Pb3 Se2 Sn2 Te3 (#12) by DFT (r2SCAN) (remark: doubtful) => electron effective mass 0.14 m0
NiSe2 (C2/m), +3.6% biaxial strain in the (001) plane, other dimensions held by DFT (r2SCAN) => electronic density of states near the Fermi level (within about 0.2 eV) 0.551 states/eV per atom, elastic strain energy 28.78 meV/atom, half-trace of the in-plane stress tensor (compression negative) 6.487 GPa
Hg1 O6 Ta2 (#136), +3% biaxial strain in the (001) plane by SevenNet-l3i5 (machine-learned potential) => atomic volume 13.6 A^3/atom
Li1 Mg2 Sc2 (#139), on the lattice of Mg2Sc2Cu by DFT (PBEsol) => bulk elastic modulus 55 GPa
HfTi2Cr2N5 (R3m), +1.6% biaxial strain in the (0001) plane by DFT (PBEsol) => electronic density of states near the Fermi level (within about 0.2 eV) 0.399 states/eV per atom, spin polarization near EF 5.53 %, largest local magnetic moment (spin contribution) 2.221 μB, elastic strain energy 7.767 meV/atom, half-trace of the in-plane stress tensor (compression negative) 8.300 GPa
C3 Si5 (#25) by DFT (PBEsol) => electronic density of states near the Fermi level (within about 0.2 eV) 0.257 states/eV per atom
ordered Hf0.5Ti0.5O2 (#65) by SevenNet-0 (machine-learned potential) => atomic volume 11.7 A^3/atom
Hg2 Mg1 Te6 Zn3 (#5), -1.6% biaxial strain in the (001) plane by DFT (PBEsol) => electron effective mass 0.06 m0
Pd1 Ti5 (#123), +0.8% uniaxial strain along [001] by DFT-LDA => theoretical VBM–CBM gap 0.00 eV
BeNa2GeO4 (I-4), on the lattice of BeAg2GeO4 by DFT (r2SCAN) => bulk elastic modulus 78 GPa
Ag1 F2 Na1 (#51) by vdW-DF3-opt2 => formation energy per atom -1.85 eV atom⁻¹
Br1 Cs1 F2 (#194), on the lattice of CsIF2 by hybrid DFT (HSE06) => bulk elastic modulus 9 GPa
As1 Cl3 (#148), at 6 GPa by evGW0@PBEsol => theoretical VBM–CBM gap 4.80 eV
NaCaLaBr6 (P3), on the lattice of NaPbLaBr6 by WC => theoretical VBM–CBM gap 3.45 eV
Cr1 N5 Nb3 Zr1 (#44) by WC (remark: doubtful: it includes the strain energy of another functional's geometry) => formation energy per atom -1.20 eV atom⁻¹
Ag1 Cu5 P1 (#123), +2.4% biaxial strain in the (100) plane by vdW-DF2 => atomic volume 15.4 A^3/atom